DFT results

We ran GGA-PBE on a nanosheet of CrTe2 (remark: not the ground state) and found that its vacuum work function is 5.03 eV.
When a nanosheet of TiGeS2Se2 is calculated with GGA-PBE, the vacuum work function is 5.96 eV.
We ran LDA on a nanosheet of Mo2S3Se (on the lattice of Sn2S3Se) (remark: doubtful) and found that its vacuum work function is 5.60 eV.
When a nanosheet of TiZrSe4 (+1% biaxial strain in its plane) is calculated with LDA, the vacuum work function is 5.54 eV.
We ran LDA on a sheet of SbVSe4 (+1.6% uniaxial strain in its plane, at right angles to a shortest lattice vector) and found that its vacuum work function is 5.33 eV.
We ran GGA-PBE on a nanosheet of NbTe2 and found that its vacuum work function is 4.64 eV.
We ran r²SCAN on a nanosheet of Mo2Se2TeS (+0.75% biaxial strain in its plane) and found that its vacuum work function is 5.21 eV.
When a nanosheet of VHf2Se6 (+1% biaxial strain in its plane) is calculated with GGA-PBE, the vacuum work function is 5.56 eV.
When a nanosheet of ReMo3S8 (-1% biaxial strain in its plane) is calculated with GGA-PBE, the vacuum work function is 4.20 eV.
When a nanosheet of VZrSe2Te2 (+1.6% biaxial strain in its plane) is calculated with GGA-PBEsol (remark: doubtful), the vacuum work function is 4.95 eV.
We ran vdW-DF-cx on a nanosheet of ZrHfSe10 (-0.5% biaxial strain in its plane) and found that its vacuum work function is 5.00 eV.
When a nanosheet of V2CO2 is calculated with RPBE (remark: doubtful), the vacuum work function is 5.28 eV.
When a nanosheet of SnTaTe4 is calculated with GGA-PBEsol, the vacuum work function is 4.96 eV.
We ran GGA-PBEsol on a nanosheet of LaNdBr4 (+6% biaxial strain in its plane) and found that its vacuum work function is 3.89 eV.
We ran PW91 on a nanosheet of VTaSe2S2 (remark: doubtful) and found that its vacuum work function is 4.83 eV.
When a nanosheet of SnTiSe4 (+0.8% biaxial strain in its plane) is calculated with GGA-PBEsol, the vacuum work function is 5.81 eV.
We ran revPBE on a nanosheet of C (-1% uniaxial strain in its plane, at right angles to a shortest lattice vector) and found that its vacuum work function is 4.13 eV.
When a nanosheet of ReMoS4 is calculated with GGA-PBEsol, the vacuum work function is 4.38 eV.
We ran HSEsol on a nanosheet of SnMoS4 (remark: doubtful: this k-mesh is coarse for a metal) and found that its vacuum work function is 5.95 eV.
When a nanosheet of SnHfTe4 is calculated with HSE03 (remark: doubtful: this k-mesh is coarse for a metal), the vacuum work function is 5.47 eV.
We ran r²SCAN on a nanosheet of MoTaS4 (on the lattice of TaMoSe4) and found that its vacuum work function is 6.20 eV.
We ran r²SCAN on a nanosheet of NbSe2 (-1.5% biaxial strain in its plane) and found that its vacuum work function is 5.66 eV.
We ran r²SCAN on a sheet of WReO6 (remark: doubtful) and found that its vacuum work function is 5.96 eV.
When a sheet of YCI (+1.5% uniaxial strain along a shortest lattice vector) is calculated with LDA, the vacuum work function is 4.69 eV.